| Crystal | Symmetry | System | Functional | net spin moment [μB per atom] |
|---|---|---|---|---|
| FeRh2Ge(100) surface | I4/mmm | slab thickness = 7.9 Å | r²SCAN | 1.1 |